HSE06 gives Ni5SnSb in P4/mmm, no. 123 a lowest zone-centre optic mode frequency (negative when imaginary) of 108.1 cm-1.

HSE06 gives Nb3Rh2Pt in P4/mmm, no. 123 a lowest zone-centre optic mode frequency (negative when imaginary) of 80.13 cm-1.

r2SCAN predicts that MgGeP2 in Pna21, no. 33 has a lowest zone-centre optic mode frequency (negative when imaginary) of 81.84 cm-1, an average ε∞ of 8.252 and a n_avg (long-wavelength limit, mean over directions) of 2.873.

PBEsol predicts that KAgC2 in P4/mmm, no. 123 ((110) plane strained biaxially by -1.5%) has a lowest zone-centre optic mode frequency (negative when imaginary) of 63.43 cm-1.

r2SCAN gives Sc6O in P-31m, no. 162 (-1.5% uniaxial deformation along [0001]) a lowest zone-centre optic mode frequency (negative when imaginary) of 154.7 cm-1.

PBEsol gives AlLaSn in P4/nmm, no. 129 a lowest zone-centre optic mode frequency (negative when imaginary) of 34.94 cm-1.

PBEsol predicts that Cd2Mg2S3Se in R3m, no. 160 has a lowest zone-centre optic mode frequency (negative when imaginary) of 35.70 cm-1, an average ε∞ of 5.290, a n_avg (long-wavelength limit, mean over directions) of 2.300 and an optical anisotropy Δn (ne − no) of -0.028.

MACE-MPA-0 (machine-learned potential) gives PtAg in R-3m, no. 166 (with the lattice vectors of PtPd) a lowest zone-centre optic mode frequency (negative when imaginary) of 87.36 cm-1.

HSE06 gives Nb2Mo3 in R-3m, no. 166 a lowest zone-centre optic mode frequency (negative when imaginary) of 203.7 cm-1.

PBEsol predicts that Ta2Si3C5 in P3m1, no. 156 has a lowest zone-centre optic mode frequency (negative when imaginary) of 56.40 cm-1.

PBEsol gives Ba2Rh in Fm-3m, no. 225 a lowest zone-centre optic mode frequency (negative when imaginary) of 77.53 cm-1.

SevenNet-l3i5 (machine-learned potential) gives chalcopyrite CdGeAs2 in I-42d a lowest zone-centre optic mode frequency (negative when imaginary) of 47.19 cm-1.

PET-OMAD-S (machine-learned potential) predicts that Sc3Rh2In3 in P-62m, no. 189 has a lowest zone-centre optic mode frequency (negative when imaginary) of 100.1 cm-1.

PET-OMAD-S (machine-learned potential) predicts that Mg6Ir2Cu in P-3m1, no. 164 has a lowest zone-centre optic mode frequency (negative when imaginary) of 47.63 cm-1.

PBEsol gives Ru2Ag in P-6m2, no. 187 a lowest zone-centre optic mode frequency (negative when imaginary) of 47.92 cm-1.

r2SCAN gives Mg2Hg2ZnS5 in R3m, no. 160 (with the lattice vectors of Cd2Hg2ZnS5) a lowest zone-centre optic mode frequency (negative when imaginary) of 22.61 cm-1.

PBEsol predicts that GaAl3N2As2 in Cmm2 has a lowest zone-centre optic mode frequency (negative when imaginary) of 101.4 cm-1.

r2SCAN predicts that MoPtAl2 in P4/mmm, no. 123 (-3% biaxial (001) strain at constant perpendicular cell length) has a lowest zone-centre optic mode frequency (negative when imaginary) of 132.5 cm-1.

PBEsol predicts that Pb4CGe3 in P-4m2, no. 115 has a lowest zone-centre optic mode frequency (negative when imaginary) of 23.33 cm-1.

PBEsol gives cubic CaSiO3 perovskite in Pm-3m, no. 221 ((110) plane strained biaxially by +3%) a lowest zone-centre optic mode frequency (negative when imaginary) of 155.6 cm-1, an average ε∞ of 3.894 and a n_avg (long-wavelength limit, mean over directions) of 1.973. When unstrained CaSiO3 (wollastonite, P-1) is measured, the refractive index is 1.61 (at 589 nm, anisotropic crystal).

PET-OMat-S (machine-learned potential) predicts that AgInZrSe3 in P21/m, no. 11 has a lowest zone-centre optic mode frequency (negative when imaginary) of 26.89 cm-1.

GAM gives In2Ga3As2Sb3 in R3m, no. 160 a lowest zone-centre optic mode frequency (negative when imaginary) of 28.29 cm-1.

PBEsol gives LaMgNi2Ga2 in P-3m1, no. 164 (at p = 9 GPa) a lowest zone-centre optic mode frequency (negative when imaginary) of 94.07 cm-1.

r2SCAN gives Sr4N2HI in R-3m, no. 166 a lowest zone-centre optic mode frequency (negative when imaginary) of 41.70 cm-1, an average ε∞ of 5.050, a n_avg (long-wavelength limit, mean over directions) of 2.247 and an optical anisotropy Δn (ne − no) of -0.020.